{"formula": "gallium mononitride", "case": "In_Ga-V_N, charge +2, spin 1/2, about Cs symmetry, nucleus: Ga with 4 N at 1.92 to 1.95 Å, 3.22 Å from the atom with the most spin", "xc": "r2SCAN on HSE06 geometries", "quadrupole coupling eQVzz/h of ⁶⁹Ga [MHz]": 9.03, "net spin on the atom (in its Voronoi cell) [electrons]": 0.001}